GGA-PBEsol predicts that the band of the Si-O stretch of O bonded to Mo and Si (mixed with the Mo-O stretch of O bonded to Mo and Si; one mode per cell) at the reacting site after the step O-MoCl4* + BEt3 → O-MoEtCl3* + BEt2Cl (earlier: MoCl5 binds at O-H and loses Cl as HCl) on α-cristobalite SiO2(101) with 4.9 single silanols per nm² (1.6 nm² cell) (remark: such values missed their lab check in r2SCAN+rVV10; the product may have lower forms) has a harmonic wavenumber of 990 cm-1.